Calculated properties

Task: estimate the DFT-LDA result for MnFeTe2 (No. 164) (uniaxial [0001] strain of -1%) (remark: doubtful).
Answer: density of states within about 0.2 eV of the Fermi energy 0.606 states/eV per atom and spin polarisation of the electronic states near the Fermi level 7.50 %

Task: estimate the MS2 result for a sheet of TaSSe (lattice parameters set to MoSSe values) (remark: doubtful).
Answer: work function Φ 5.4 eV

In the lab, HfSSe (CdI2 type, P-3m1) shows a static permittivity of 37 (in the basal plane, 298 K, infrared reflectance).
Task: estimate the PBE+D3(BJ) result for HfSSe (No. 12) (remark: doubtful).
Answer: ε(0) 35

Task: estimate the DFT (PBEsol) result for HfZrTa2O8 (No. 6) (uniaxial [100] strain of -4.5%, laterally clamped).
Answer: density of states within about 0.4 eV of the Fermi energy 0.343 states/eV per atom, energy relative to the unstrained structure 25.79 meV atom⁻¹ and uniaxial tensile stress (negative in compression) -17.18 GPa

Task: estimate the GW (G0W0@LDA) result for CuAu-I Ga0.5Al0.5As.
Answer: computed band-gap energy 1.3 eV

Q: What does WC give for RuMn (No. 221)?
A: The net magnetic moment μ is 1.5 μ_B/atom.

Q: What does r2SCAN+D3(BJ) give for ordered In0.5Ga0.5Se (No. 160)?
A: The formation energy is -0.6 eV atom⁻¹.

Task: estimate the PET-OMAD-S (machine-learned potential) result for B2NP (No. 160) (-1.6% biaxial strain parallel to (0001)).
Answer: wavenumber of the lowest-lying optical phonon at the Brillouin zone centre (negative if imaginary) 280.6 cm⁻¹

Q: What does DFT (PBEsol) give for RuCo2Ni2Si10 (No. 160) (uniaxial [1-100] strain of -1.5%)?
A: The average Poisson strain is 0.546 %.

Task: estimate the PBE+D3(BJ) result for As2Se3 (No. 12) (-1% biaxial strain parallel to (100)).
Answer: wavenumber of the lowest-lying optical phonon at the Brillouin zone centre (negative if imaginary) 55.01 cm⁻¹

Task: estimate the GFN1-xTB (tight binding) result for Pb2SeTe (R-3m) (at 2 GPa).
Answer: volume per atom 27 Å3/atom

Task: estimate the DFT (PBE) result for MoS2 (No. 166) (remark: doubtful: it includes the strain energy of another functional's geometry).
Answer: structural energy difference relative to the R3m form 276.7 meV atom⁻¹

Q: What does WC give for CsPbF3 (No. 221) (lattice parameters set to CsCaF3 values)?
A: The wavenumber of the lowest-lying optical phonon at the Brillouin zone centre (negative if imaginary) is -156.3 cm⁻¹.

Task: estimate the WC result for a sheet of ordered Hf0.8Zr0.2S2 (uniaxially strained in-plane by +3%, normal to a shortest lattice vector).
Answer: computed lowest direct bandgap 1.078 eV

Q: What does DFT (PBE) give for IrAl (No. 221) (lattice parameters set to NiAl values)?
A: The mean NN distance is 2.507 Å and the average distance from the Ir site to its 8 nearest neighbors is 2.507 Å.

Q: What does DFT-LDA give for Fe2CoNi (No. 47)?
A: The density of states within about 0.2 eV of the Fermi energy is 1.631 states/eV per atom, the Fermi velocity averaged over the Fermi surface is 2.023 10⁵ m/s, the spin polarisation of the electronic states near the Fermi level is 35.77 % and the maximum atom-resolved spin moment is 1.697 Bohr magnetons.

Task: estimate the r2SCAN+D3(BJ) result for Mo4S3Se4Te (No. 8) (uniaxial [010] strain of +0.8%).
Answer: hole effective mass mh* harmonically averaged over directions 0.965 m0, energy relative to the unstrained structure 0.649 meV atom⁻¹ and uniaxial tensile stress (negative in compression) 1.395 GPa

Task: estimate the SevenNet-l3i5 (machine-learned potential) result for Ti3AlN (Pm-3m) (+3% uniaxial strain along [110], other dimensions held).
Answer: wavenumber of the lowest-lying optical phonon at the Brillouin zone centre (negative if imaginary) 139.1 cm⁻¹

Q: What does MACE-MPA-0 (machine-learned potential) give for wurtzite CdS (P63mc) (-1% biaxial strain in the (0001) plane)?
A: The energy relative to the unstrained structure is 1.445 meV atom⁻¹ and the average of the two in-plane principal stresses (tension taken as positive) is -0.890 GPa.

Q: What does r2SCAN meta-GGA give for spinel CdCr2S4 (No. 227) (+2.25% biaxial strain parallel to (001))?
A: The wavenumber of the lowest-lying optical phonon at the Brillouin zone centre (negative if imaginary) is 88.81 cm⁻¹.

Q: What does MACE-MPA-0 (machine-learned potential) give for HfWSi4 (No. 22) (remark: without LO-TO splitting)?
A: The ω_max(Γ) is 343 cm⁻¹.

Task: estimate the r2SCAN meta-GGA result for ordered MgS0.75Te0.25 (No. 6) (uniaxial [010] strain of +1.5%).
Answer: unit cell dimension a 9.666 Å, b-axis length 4.236 Å, unit-cell edge length c 9.844 Å, ρ_calc 2.650 g/cm³, mean NN distance 2.496 Å and shortest center-to-vertex distance in the S coordination polyhedron 2.439 Å

Q: What does DFT (PBEsol) give for SnSiO3 (Cm) (remark: doubtful)?
A: The unit cell dimension a is 13.96 Å.

Task: estimate the DFT (PBEsol) result for ZrN (No. 225) (lattice parameters set to TiN values) (remark: without LO-TO splitting).
Answer: ω_max(Γ) 739 cm⁻¹